Computed values

CCSD(T)//ωB97X-D3(BJ) gives the removal of one chlorine atom from an isolated MoOClI molecule to leave MoOI (remark: not checked against measurements; some of this molecule's thresholds have a large triples correction) a 0 K bond dissociation energy of 4.41 eV.
r2SCAN+rVV10//rev-vdW-DF2 predicts that CH₃N* → CH₃* + N* on Al/Ir-terminated IrAl(110) (remark: not checked against measurements) has a reaction energy for separately adsorbed reactants and products of 0.58 eV.